{"formula": "cesium sodium gallium chloride CsNaGa2Cl8", "sg": "R-3, #148", "xc": "r²SCAN+rVV10 shifted to the HSE06 gap", "direct absorption onset at α = 1 μm⁻¹ [eV]": 6.16, "calculated absorption onset relative to the band gap [eV]": 0.03, "direct absorption onset at α = 10 μm⁻¹ [eV]": 6.56, "direct-transition absorption coefficient α(589 nm) [per μm]": 0.00, "η_max of an ideal 0.5 μm thick solar cell (direct transitions only) [%]": 0.0}
{"formula": "Na4Mg(SCN)6", "sg": "P-31c", "xc": "r²SCAN", "valence-band hole effective mass within the ab plane [m0]": 11, "c-axis hole effective mass [m0]": 11}
{"formula": "La2Pd4As3Te", "sg": "P-4m2", "xc": "r²SCAN", "volume-specific absorption cross-section σ_abs/V of a small sphere in H₂O (400–700 nm) [μm²/μm³]": 18, "volume-specific absorption cross-section σ_abs/V of a small sphere in H₂O (700–1350 nm) [μm²/μm³]": 8.5}
{"formula": "Hf2VRh intermetallic", "sg": "P4/mmm, #123", "xc": "r²SCAN", "G [GPa]": 51.2, "elastic modulus (E) [GPa]": 137, "Poisson's ratio": 0.34, "volumetric mass density [g/cm³]": 11.9, "hydrostatic bulk modulus [GPa]": 143, "universal anisotropy factor AU": 0.92}
{"formula": "Sn2Ba6NS", "sg": "Fm-3m, #225", "xc": "r²SCAN+rVV10", "calculated energy gap including spin-orbit interaction [eV]": 0.00}
{"formula": "SrZnF4", "sg": "P21/c", "xc": "r²SCAN", "energy above the convex hull [meV/atom]": 16, "atomisation energy per atom [eV atom⁻¹]": 4.53, "volumetric mass density [g/cm³]": 4.58}
{"formula": "Sc4N3F2", "sg": "C2/m", "xc": "r²SCAN", "remark": "metallic, and in good metals electrons carry most of the heat", "bulk-to-shear modulus ratio": 1.68, "longitudinal sound velocity [km/s]": 8.00, "transverse elastic wave velocity vt [km/s]": 4.61, "vm [km/s]": 5.12, "Debye temperature TD [K]": 655, "minimal lattice thermal conductivity (k_min) [W/m-K]": 1.8}
{"formula": "AlTi4C2Se", "sg": "P-6m2, #187", "xc": "r²SCAN", "Al-site Vzz [×10²¹ V/m²]": -4.77, "asymmetry parameter η of the Al EFG tensor": 0.00, "magnitude of the Al quadrupole coupling constant [MHz]": 16.9, "highest pure quadrupole resonance frequency of aluminum [MHz]": 5.07, "C-site Vzz [×10²¹ V/m²]": 0.28, "asymmetry parameter η of the C EFG tensor": 0.00}
{"formula": "Cs3Tl2PuO6", "sg": "C2/m", "xc": "r²SCAN", "average volume per atom [Å³ per atom]": 22.1}
{"formula": "scandium vanadium telluride Sc2VTe4", "sg": "Cm, #8", "xc": "r²SCAN+rVV10", "Néel point [K]": 25, "mean-field critical temperature [K]": 95, "Curie–Weiss temperature [K]": -117, "energy span of the magnon dispersion [meV]": 16, "speed of the fastest magnons [km/s]": 9.4}
{"formula": "niobium copper germanide NbCuGe2", "sg": "P4/nmm, #129", "xc": "r²SCAN", "Cu–Ge nearest-neighbor distance [Å]": 2.46, "smallest germanium–germanium separation d_min [Å]": 2.60, "Nb–Ge nearest-neighbor distance [Å]": 2.72}
{"formula": "K3YAs2O8", "sg": "P-3m1, #164", "xc": "r²SCAN", "electron DOS mass mde [m0]": 0.48, "CB effective density of states at room temperature [cm^-3]": 8.4e+18, "E_CB2 − E_CB1 [eV]": 1.24, "effective mass of a hole (m*h) [m0]": 11, "hole DOS mass mdh [m0]": 9.1, "valence band effective density of states Nv at room temperature [cm^-3]": 6.9e+20}
{"formula": "Zr2Co3Pt3", "sg": "Pmmm", "xc": "r²SCAN", "average volume per atom [Å³ per atom]": 14.7}
{"formula": "KSi2O5H", "sg": "C2/m, #12", "xc": "r²SCAN", "bulk-to-shear modulus ratio": 2.02, "longitudinal sound velocity [km/s]": 4.85, "transverse elastic wave velocity vt [km/s]": 2.65, "vm [km/s]": 2.95, "Debye temperature TD [K]": 367, "minimal lattice thermal conductivity (k_min) [W/m-K]": 0.99}
{"formula": "sodium gold hydride NaAuH2", "sg": "R-3m, #166", "xc": "r²SCAN", "G [GPa]": 9.1, "elastic modulus (E) [GPa]": 24.2, "Poisson's ratio": 0.32, "volumetric mass density [g/cm³]": 6.38, "hydrostatic bulk modulus [GPa]": 20.7, "universal anisotropy factor AU": 0.91}
{"formula": "Mn2SiB2", "sg": "Cmmm, #65", "xc": "r²SCAN", "real relative permittivity (n² − k²) at 633 nm": 4.2, "imaginary part of the dielectric constant at a wavelength of 633 nm": 20}
{"formula": "BaRu2Al9", "sg": "P6/mmm", "xc": "r²SCAN", "formation energy from the elements [eV atom⁻¹]": -0.47}
{"formula": "BaBi2S4", "sg": "Cmcm", "xc": "r²SCAN+rVV10", "G [GPa]": 25.3, "elastic modulus (E) [GPa]": 66.5, "Poisson's ratio": 0.32, "volumetric mass density [g/cm³]": 5.96, "hydrostatic bulk modulus [GPa]": 60.4, "universal anisotropy factor AU": 0.78}
{"formula": "TaKSi3O9", "sg": "P-6c2, #188", "xc": "r²SCAN", "binding energy per atom relative to free atoms (SOC included) [eV atom⁻¹]": 6.43}
{"formula": "LaAu2AlSi", "sg": "P4/nmm", "xc": "r²SCAN", "formation energy from the elements [eV atom⁻¹]": -0.80}
{"formula": "Sr2AgCuSe2F2", "sg": "P-4m2", "xc": "r²SCAN", "F 2p orbital occupancy per atom": 5.8, "occupied F 2p band centre relative to the VBM [eV]": -5.71}
{"formula": "Mg6RhBi2", "sg": "Immm", "xc": "r²SCAN+rVV10", "ħω_p (intraband, unscreened) [eV]": 3.10, "minimum unscreened plasma energy over polarizations [eV]": 2.78, "lowest bulk plasmon energy [eV]": 12.37, "fraction of incident sunlight absorbed by an opaque specimen [%]": 53, "VLT (10 nm film) [%]": 26, "spectral extent of optical hyperbolicity [eV]": 0.00}
{"formula": "Pt4La2GeSi3", "sg": "P-4m2, #115", "xc": "r²SCAN", "lanthanum 5d density of states at the Fermi energy per eV per lanthanum atom": 0.69, "lanthanum 4f density of states at the Fermi energy per eV per lanthanum atom": 0.090, "platinum 5d density of states at the Fermi energy per eV per platinum atom": 0.31, "germanium 4s density of states at the Fermi energy per eV per germanium atom": 0.034, "germanium 4p density of states at the Fermi energy per eV per germanium atom": 0.23, "silicon 3p density of states at the Fermi energy per eV per silicon atom": 0.41}
{"formula": "GePO5H", "sg": "P2_1/c, #14", "xc": "HSE06", "calculated bandgap [eV]": 5.64}